Simulation summary

With r²SCAN, we obtain for BaAu₆Sb₄ (space group P6̄, no. 174) an electronic density of states N(E_F) with SO coupling of 0.36 per eV per atom.

Calculations on Nd₃Ir₄Ge₁₃ (space group Pm3̄n, no. 223) with r²SCAN yield an electronic density of states N(E_F) with SO coupling of 0.36 per eV per atom.

Calculations on Ta₂WS₆ (space group C2/m, no. 12) with r2SCAN+rVV10 yield an electronic density of states N(E_F) with SO coupling of 0.26 per eV per atom and an E_coh (SOC) of 5.70 eV/atom.

Calculations on YScAu₄Zn₂ (space group R3̄m, no. 166) with r²SCAN yield an electronic density of states N(E_F) with SO coupling of 0.42 per eV per atom.

With r²SCAN, we obtain for Ni₃Pd₂Pt₃ (space group C2/m, no. 12) an electronic density of states N(E_F) with SO coupling of 0.78 per eV per atom.

Calculations on ZrTi2Te (space group Cmcm) with r²SCAN yield an electronic density of states N(E_F) with SO coupling of 0.59 per eV per atom.

Calculations on ScRhAu₄ (space group C2/m, no. 12) with r²SCAN yield an electronic density of states N(E_F) with SO coupling of 0.54 per eV per atom.

With r²SCAN, we obtain for Y₃CSb (space group Cmmm, no. 65) an electronic density of states N(E_F) with SO coupling of 0.46 per eV per atom.

Calculations on La₂NiIr (space group Amm2, no. 38) with r²SCAN yield an electronic density of states N(E_F) with SO coupling of 0.61 per eV per atom and an E_coh (SOC) of 5.20 eV/atom.

With r²SCAN, we obtain for La2RuIrIn4 (space group Amm2) an electronic density of states N(E_F) with SO coupling of 0.38 per eV per atom.

Calculations on FePdAu (space group Cmcm, no. 63) with r²SCAN yield an electronic density of states N(E_F) with SO coupling of 0.65 per eV per atom.

With r²SCAN, we obtain for LaPt₂Ga₅ (space group Immm, no. 71) an electronic density of states N(E_F) with SO coupling of 0.28 per eV per atom.

With r²SCAN, we obtain for Sr₂Au₃As (space group Fmmm, no. 69) an electronic density of states N(E_F) with SO coupling of 0.33 per eV per atom.

Calculations on LaPdPtAl₂ (space group P4/nmm, no. 129) with r²SCAN yield an electronic density of states N(E_F) with SO coupling of 0.62 per eV per atom.

With r²SCAN, we obtain for ZrSnGe (space group Cmcm) an electronic density of states N(E_F) with SO coupling of 0.25 per eV per atom.

Calculations on MnSn (space group P6₃/mmc, no. 194) with r²SCAN yield an electronic density of states N(E_F) with SO coupling of 0.35 per eV per atom.

With r²SCAN, we obtain for ZrRhPtAu (space group Pmmm) an electronic density of states N(E_F) with SO coupling of 0.09 per eV per atom.

With r2SCAN+rVV10, we obtain for Sb (space group Pm-3m) an electronic density of states N(E_F) with SO coupling of 0.46 per eV per atom.

With r²SCAN, we obtain for Ca₆Au₅Sn (space group Immm, no. 71) an electronic density of states N(E_F) with SO coupling of 0.50 per eV per atom.

With r²SCAN, we obtain for Mn₂Pd₈Bi (space group C2/m, no. 12) an electronic density of states N(E_F) with SO coupling of 0.35 per eV per atom.

Calculations on Nb2IrSi2 (space group P4/mbm) with r²SCAN yield an electronic density of states N(E_F) with SO coupling of 0.87 per eV per atom and an E_coh (SOC) of 6.40 eV/atom.

With r²SCAN, we obtain for YPt₃Ge (space group P4mm, no. 99) an electronic density of states N(E_F) with SO coupling of 0.43 per eV per atom.

Calculations on Ti₂W₃As₄ (space group Cm, no. 8) with r²SCAN yield an electronic density of states N(E_F) with SO coupling of 0.31 per eV per atom.

With r²SCAN, we obtain for PtSi₂ (space group Pnnm, no. 58) an electronic density of states N(E_F) with SO coupling of 0.32 per eV per atom and an E_coh (SOC) of 5.23 eV/atom.

Calculations on PdPt₂Zn₃ (space group P4/mmm, no. 123) with r²SCAN yield an electronic density of states N(E_F) with SO coupling of 0.20 per eV per atom.

With r²SCAN, we obtain for Ti₃Pt₂Ga₄ (space group C2/m, no. 12) an electronic density of states N(E_F) with SO coupling of 0.36 per eV per atom.

Calculations on TaPd₆Te (space group P4/mmm, no. 123) with r²SCAN yield an electronic density of states N(E_F) with SO coupling of 0.46 per eV per atom.

With r²SCAN, we obtain for Ta₂Nb₂C₃ (space group C2/m, no. 12) an electronic density of states N(E_F) with SO coupling of 0.39 per eV per atom and an E_coh (SOC) of 7.90 eV/atom.

Calculations on Pd₂Au₃Ga₂ (space group C2/m, no. 12) with r²SCAN yield an electronic density of states N(E_F) with SO coupling of 0.29 per eV per atom.

Calculations on Ba2Au3Zn4Bi (space group P-4m2) with r²SCAN yield an electronic density of states N(E_F) with SO coupling of 0.47 per eV per atom.

Calculations on Pu₃Ir₄P₄ (space group Immm, no. 71) with r²SCAN yield an electronic density of states N(E_F) with SO coupling of 0.82 per eV per atom.

With r²SCAN, we obtain for Sc2MgSn2 (space group Cmc21) an electronic density of states N(E_F) with SO coupling of 0.22 per eV per atom.